## half-Heusler ScNiBi
DFT-r2SCAN results
distance between the nearest nickel and bismuth atoms: 2.69 Å
distance between the nearest scandium and nickel atoms: 2.69 Å

## Ag3TeS4 (Pmn2_1, orthorhombic)
r2SCAN+rVV10 results
4d orbital population per Ag atom (occupied states): 9.8
centre of gravity of the occupied Ag 4d states with respect to the Fermi energy: -3.50 eV
5s orbital population per Te atom (occupied states): 1.8
centre of gravity of the occupied Te 5s states with respect to the Fermi energy: -12.49 eV
5p orbital population per Te atom (occupied states): 3.1
3p orbital population per S atom (occupied states): 4.7

## Mn2Ga2Sn (C2/m, monoclinic)
DFT-r2SCAN results
ρλ along the worst axis: 35.1 ×10⁻¹⁶ Ω m²

## MnSc3S6 (R3)
DFT-r2SCAN results
enthalpy of formation: -1.79 eV atom⁻¹

## Mn3(P2O7)2 (P-1)
r2SCAN+U results
enthalpy of formation: -2.32 eV atom⁻¹

## Tm2Mo2C3 (C2/m, monoclinic)
DFT-r2SCAN results
reflectance at a wavelength of 450 nm: 42 %
reflectance at a wavelength of 550 nm: 43 %
reflectance at a wavelength of 633 nm: 45 %
reflectance at a wavelength of 650 nm: 45 %

## Y2MgInN (P4/mmm, tetragonal)
DFT-r2SCAN results
ε1 at 633 nm: 8.0
imaginary dielectric function ε2(633 nm): 14

## Pt7Sn (Fm-3m, cubic)
DFT-r2SCAN results
5d orbital population per Pt atom (occupied states): 9.0
centre of gravity of the occupied Pt 5d states with respect to the Fermi energy: -3.35 eV
5s orbital population per Sn atom (occupied states): 1.4
centre of gravity of the occupied Sn 5s states with respect to the Fermi energy: -8.11 eV
5p orbital population per Sn atom (occupied states): 2.5
centre of gravity of the occupied Sn 5p states with respect to the Fermi energy: -5.48 eV